First-principles data

Mn₂As (manganese arsenide) in Pnma was studied in r2SCAN, where its 3d-projected electron count per Mn site in the occupied bands equals 5.6, its centre of gravity of the occupied Mn 3d states with respect to the Fermi energy equals -3.36 eV, its 4s-projected electron count per As site in the occupied bands equals 1.7, its centre of gravity of the occupied As 4s states with respect to the Fermi energy equals -12.67 eV, its 4p-projected electron count per As site in the occupied bands equals 4.3 and its centre of gravity of the occupied As 4p states with respect to the Fermi energy equals -4.77 eV.
Ba2AsI in R-3m was studied in r²SCAN+rVV10, where its 5p-projected electron count per I site in the occupied bands equals 5.7 and its VBM-referenced center of mass of the occupied I 5p partial DOS equals -3.53 eV.